Computed values

IrMgAgF6 in P-31c, #163
functional: r²SCAN
rms displacement of F along c at 298 K: 0.151 angstrom
rms thermal displacement of F atoms normal to the c axis at 298 K: 0.127 angstrom

NdCrOS2 in C2/m
functional: r²SCAN
root mean square displacement (RMSD) of Nd along the crystallographic a axis at 298 K: 0.080 angstrom
rms vibrational amplitude of Nd in the b direction at 298 K: 0.062 angstrom
rms displacement of Nd along c at 298 K: 0.069 angstrom
root mean square displacement (RMSD) of Cr along the crystallographic a axis at 298 K: 0.065 angstrom
rms vibrational amplitude of Cr in the b direction at 298 K: 0.068 angstrom
rms displacement of Cr along c at 298 K: 0.071 angstrom

MgScMoO4 in Imma
functional: r2SCAN+U
root mean square displacement (RMSD) of Mo along the crystallographic a axis at 298 K: 0.058 angstrom
rms vibrational amplitude of Mo in the b direction at 298 K: 0.064 angstrom
rms displacement of Mo along c at 298 K: 0.058 angstrom
root mean square displacement (RMSD) of O along the crystallographic a axis at 298 K: 0.072 angstrom
rms vibrational amplitude of O in the b direction at 298 K: 0.072 angstrom
rms displacement of O along c at 298 K: 0.072 angstrom

Sr4Ba3O7 in Immm, #71
functional: r²SCAN
root mean square displacement (RMSD) of O along the crystallographic a axis at 298 K: 0.104 angstrom
rms vibrational amplitude of O in the b direction at 298 K: 0.108 angstrom
rms displacement of O along c at 298 K: 0.103 angstrom

Zr3Lu4O12 in P-1, #2
functional: r²SCAN
root mean square displacement (RMSD) of O along the crystallographic a axis at 298 K: 0.074 angstrom
rms vibrational amplitude of O in the b direction at 298 K: 0.075 angstrom
rms displacement of O along c at 298 K: 0.083 angstrom

Cr5MgS8 in I-4m2, #119
functional: r²SCAN
rms displacement of Mg along c at 298 K: 0.103 angstrom
rms thermal displacement of Mg atoms normal to the c axis at 298 K: 0.089 angstrom
rms displacement of Cr along c at 298 K: 0.091 angstrom
rms thermal displacement of Cr atoms normal to the c axis at 298 K: 0.078 angstrom
rms displacement of S along c at 298 K: 0.086 angstrom
rms thermal displacement of S atoms normal to the c axis at 298 K: 0.082 angstrom

MoGaMnO6 in P42nm, #102
functional: r2SCAN+U
rms displacement of O along c at 298 K: 0.061 angstrom
rms thermal displacement of O atoms normal to the c axis at 298 K: 0.070 angstrom

GaLiNa2As2 in Cmce, #64
functional: r²SCAN
root mean square displacement (RMSD) of Ga along the crystallographic a axis at 298 K: 0.094 angstrom
rms vibrational amplitude of Ga in the b direction at 298 K: 0.103 angstrom
rms displacement of Ga along c at 298 K: 0.095 angstrom
root mean square displacement (RMSD) of As along the crystallographic a axis at 298 K: 0.097 angstrom
rms vibrational amplitude of As in the b direction at 298 K: 0.099 angstrom
rms displacement of As along c at 298 K: 0.097 angstrom

Sr2AuP in P21/m
functional: r2SCAN+rVV10
root mean square displacement (RMSD) of P along the crystallographic a axis at 298 K: 0.110 angstrom
rms vibrational amplitude of P in the b direction at 298 K: 0.104 angstrom
rms displacement of P along c at 298 K: 0.104 angstrom

Al2Ga2Sb2O9 in Pbam, #55
functional: r²SCAN
root mean square displacement (RMSD) of Ga along the crystallographic a axis at 298 K: 0.064 angstrom
rms vibrational amplitude of Ga in the b direction at 298 K: 0.064 angstrom
rms displacement of Ga along c at 298 K: 0.064 angstrom
root mean square displacement (RMSD) of Al along the crystallographic a axis at 298 K: 0.067 angstrom
rms vibrational amplitude of Al in the b direction at 298 K: 0.066 angstrom
rms displacement of Al along c at 298 K: 0.058 angstrom

ScAgSrSe2S in Cmcm, #63
functional: r²SCAN
root mean square displacement (RMSD) of Sc along the crystallographic a axis at 298 K: 0.092 angstrom
rms vibrational amplitude of Sc in the b direction at 298 K: 0.117 angstrom
rms displacement of Sc along c at 298 K: 0.125 angstrom
root mean square displacement (RMSD) of Se along the crystallographic a axis at 298 K: 0.102 angstrom
rms vibrational amplitude of Se in the b direction at 298 K: 0.099 angstrom
rms displacement of Se along c at 298 K: 0.097 angstrom

BaRhP2O8 in C2/m, #12
functional: r²SCAN
root mean square displacement (RMSD) of Ba along the crystallographic a axis at 298 K: 0.111 angstrom
rms vibrational amplitude of Ba in the b direction at 298 K: 0.115 angstrom
rms displacement of Ba along c at 298 K: 0.083 angstrom
root mean square displacement (RMSD) of Rh along the crystallographic a axis at 298 K: 0.065 angstrom
rms vibrational amplitude of Rh in the b direction at 298 K: 0.056 angstrom
rms displacement of Rh along c at 298 K: 0.070 angstrom

Nb2Cs3Br9 in P63/mmc, #194
functional: r2SCAN+rVV10
rms displacement of Cs along c at 298 K: 0.150 angstrom
rms thermal displacement of Cs atoms normal to the c axis at 298 K: 0.173 angstrom
rms displacement of Nb along c at 298 K: 0.117 angstrom
rms thermal displacement of Nb atoms normal to the c axis at 298 K: 0.119 angstrom
rms displacement of Br along c at 298 K: 0.142 angstrom
rms thermal displacement of Br atoms normal to the c axis at 298 K: 0.155 angstrom

Sc2O2Se in P63/mmc, #194
functional: r²SCAN
rms displacement of Sc along c at 298 K: 0.067 angstrom
rms thermal displacement of Sc atoms normal to the c axis at 298 K: 0.066 angstrom
rms displacement of O along c at 298 K: 0.071 angstrom
rms thermal displacement of O atoms normal to the c axis at 298 K: 0.074 angstrom
rms displacement of Se along c at 298 K: 0.068 angstrom
rms thermal displacement of Se atoms normal to the c axis at 298 K: 0.069 angstrom

BaPF7 in P-1, #2
functional: r²SCAN
root mean square displacement (RMSD) of Ba along the crystallographic a axis at 298 K: 0.101 angstrom
rms vibrational amplitude of Ba in the b direction at 298 K: 0.127 angstrom
rms displacement of Ba along c at 298 K: 0.119 angstrom
root mean square displacement (RMSD) of P along the crystallographic a axis at 298 K: 0.118 angstrom
rms vibrational amplitude of P in the b direction at 298 K: 0.108 angstrom
rms displacement of P along c at 298 K: 0.113 angstrom

orthorhombic perovskite potassium cadmium trifluoride
functional: r²SCAN
root mean square displacement (RMSD) of F along the crystallographic a axis at 298 K: 0.156 angstrom
rms vibrational amplitude of F in the b direction at 298 K: 0.159 angstrom
rms displacement of F along c at 298 K: 0.153 angstrom

Cu7BaK3S6 in C2/m, #12
functional: r²SCAN
root mean square displacement (RMSD) of Cu along the crystallographic a axis at 298 K: 0.126 angstrom
rms vibrational amplitude of Cu in the b direction at 298 K: 0.128 angstrom
rms displacement of Cu along c at 298 K: 0.127 angstrom
root mean square displacement (RMSD) of S along the crystallographic a axis at 298 K: 0.106 angstrom
rms vibrational amplitude of S in the b direction at 298 K: 0.107 angstrom
rms displacement of S along c at 298 K: 0.107 angstrom

gallium(III) arsenate in C2221, #20
functional: r²SCAN
root mean square displacement (RMSD) of O along the crystallographic a axis at 298 K: 0.135 angstrom
rms vibrational amplitude of O in the b direction at 298 K: 0.135 angstrom
rms displacement of O along c at 298 K: 0.116 angstrom

Ca2Sr2Sb2O in I4/mmm, #139
functional: r2SCAN+rVV10
rms displacement of Sr along c at 298 K: 0.102 angstrom
rms thermal displacement of Sr atoms normal to the c axis at 298 K: 0.098 angstrom
rms displacement of Ca along c at 298 K: 0.097 angstrom
rms thermal displacement of Ca atoms normal to the c axis at 298 K: 0.087 angstrom
rms displacement of Sb along c at 298 K: 0.087 angstrom
rms thermal displacement of Sb atoms normal to the c axis at 298 K: 0.088 angstrom

BaFe(SO4)2 in P-1
functional: r2SCAN+U
root mean square displacement (RMSD) of Ba along the crystallographic a axis at 298 K: 0.102 angstrom
rms vibrational amplitude of Ba in the b direction at 298 K: 0.101 angstrom
rms displacement of Ba along c at 298 K: 0.095 angstrom
root mean square displacement (RMSD) of Fe along the crystallographic a axis at 298 K: 0.094 angstrom
rms vibrational amplitude of Fe in the b direction at 298 K: 0.093 angstrom
rms displacement of Fe along c at 298 K: 0.087 angstrom

IrPTe in Pbca, #61
functional: r²SCAN
root mean square displacement (RMSD) of Ir along the crystallographic a axis at 298 K: 0.050 angstrom
rms vibrational amplitude of Ir in the b direction at 298 K: 0.051 angstrom
rms displacement of Ir along c at 298 K: 0.053 angstrom
root mean square displacement (RMSD) of P along the crystallographic a axis at 298 K: 0.058 angstrom
rms vibrational amplitude of P in the b direction at 298 K: 0.059 angstrom
rms displacement of P along c at 298 K: 0.061 angstrom

Ca2CrNbO6 in P21/c
functional: r2SCAN+U
root mean square displacement (RMSD) of Ca along the crystallographic a axis at 298 K: 0.080 angstrom
rms vibrational amplitude of Ca in the b direction at 298 K: 0.080 angstrom
rms displacement of Ca along c at 298 K: 0.082 angstrom
root mean square displacement (RMSD) of Cr along the crystallographic a axis at 298 K: 0.053 angstrom
rms vibrational amplitude of Cr in the b direction at 298 K: 0.053 angstrom
rms displacement of Cr along c at 298 K: 0.053 angstrom

RhScSi in Pnma, #62
functional: r²SCAN
root mean square displacement (RMSD) of Sc along the crystallographic a axis at 298 K: 0.075 angstrom
rms vibrational amplitude of Sc in the b direction at 298 K: 0.077 angstrom
rms displacement of Sc along c at 298 K: 0.074 angstrom
root mean square displacement (RMSD) of Rh along the crystallographic a axis at 298 K: 0.065 angstrom
rms vibrational amplitude of Rh in the b direction at 298 K: 0.062 angstrom
rms displacement of Rh along c at 298 K: 0.066 angstrom

SrMg2WN4 in Pmn21
functional: r²SCAN
root mean square displacement (RMSD) of Sr along the crystallographic a axis at 298 K: 0.077 angstrom
rms vibrational amplitude of Sr in the b direction at 298 K: 0.104 angstrom
rms displacement of Sr along c at 298 K: 0.086 angstrom
root mean square displacement (RMSD) of Mg along the crystallographic a axis at 298 K: 0.081 angstrom
rms vibrational amplitude of Mg in the b direction at 298 K: 0.081 angstrom
rms displacement of Mg along c at 298 K: 0.082 angstrom